Within r2SCAN ΔSCF, an In atom (neighbours O at 2.03, 2.09, 2.11, 2.19 and 2.27 Å; nearest metal Zn at 3.07 Å) in a-InGaZnO$_{4}$ model prepared by cooling at 3 K/ps (defect-free, quenched sample 5) (remark: not checked against measurements; a learned potential made the glass) is found to have a core-level In 3d binding-energy shift (relative to its element's mean in the defect-free film) of -0.16 eV.